α-cristobalite SiO2(101) containing 4.9 Si–H bonds per nm², O atom (in HO2; bonded to O, and to Si of the surface) of reacted O2 (turned into HO2 (with H from the slab, on Si)), coverage 0.61 per nm² by r2SCAN ΔSCF on r2SCAN+rVV10 geometries (remark: its lab check passed, but had no case like this; other products may be lower) => initial-state O 1s chemical shift referenced to the substrate signal 1.19 eV
clean bixbyite Y2O3(111) surface, O atom (bonded to Mo) of intact adsorbed MoO2Cl2, coverage 0.52 per nm² by r2SCAN ΔSCF on r2SCAN+rVV10 geometries (remark: not checked against measurements; partly dissociated, with a bond stretched by over 18%; at best metastable, as a reacted form is lower) => O 1s binding-energy shift excluding final-state relaxation, relative to O bound to Mo in gaseous MoO2Cl2 -0.83 eV
amorphous Si2N2O slab with 1.7 NH2/nm², 3.4 OH/nm² and 3.4 NH/nm² on its surface, O atom (in HO2; bonded to O, and to Si of the surface) of the adsorbed product of the step NH2* + H2O2 → OOH* + NH3, coverage 0.85 per nm² by r2SCAN ΔSCF on r2SCAN+rVV10 geometries (remark: not checked against measurements; one small patch, and a learned potential made the glass; the surface is metastable, as it has a lower form; the product may have lower forms) => ΔBE_i(O 1s) vs. gas-phase H2O2, O bonded to H and O -0.41 eV
clean wurtzite ZnO(10-10), surface O atom (bonded to 2 Zn, and to Cl of the adsorbate; level with the adsorbate-free surface's top heavy atom) beside reacted ClF3 (split into ClF2 (on O and Zn) and F (on Zn)), coverage 0.75 per nm² by r2SCAN ΔSCF on r2SCAN+rVV10 geometries (remark: its lab check passed, but had no case like this; other products may be lower) => initial-state O 1s chemical shift referenced to the substrate signal 2.64 eV
zircon-type ZrSiO4, missing Zr atom neighboring P replacing Si, charge -1, atom: O with 1 O at 1.49 Å and 1 Si at 1.70 Å, 1.9 Å from the defect by r2SCAN ΔSCF (remark: such values missed their lab check) => initial-state component of the oxygen 1s XPS chemical shift, referenced to the defect-free host 1.85 eV
amorphous La2O3 film on amorphous HfO2, O atom (bonded to 4 La at 2.25 to 3.14 Å; 6.3 Å from the defect's centre; 4.9 Å into the amorphous La2O3 from the other interface) at an O vacancy (charge +1; spin moment 1 μB; 3.5 Å into the amorphous La2O3 from the interface) in a stack by PBEsol ΔSCF on HSE06 geometries (remark: atoms' shifts narrowly missed their lab check; one small model of the interface) => initial-state O 1s CLS vs. the mean line of the defect-free a-La2O3 interior -0.06 eV, final-state contribution to the O 1s core-level shift relative to the mean line inside defect-free amorphous La2O3 -0.05 eV